TiSnSi₂O₈ in #47 by LDA (remark: doubtful: it includes the strain energy of another functional's geometry) => energy of mixing from TiSiO4 and SnSiO4 in the Pmmm structure 13.23 meV/atom